formula, method, dipole moment [D]
gaseous GeH2I2, ωB97X-D3(BJ), 1.24